DFT results

Al3 Co6 Mo1 Ti2 (space group P4/mmm, no. 123) by MACE-MPA-0 (machine-learned potential) -> lowest ω_opt(Γ) (< 0 if imaginary) 68.13 cm⁻¹
C2 Cl3 N1 (space group P2₁/c, no. 14), under an applied pressure of 1.5 GPa by evGW0@PBEsol -> computed minimum direct band gap 7.644 eV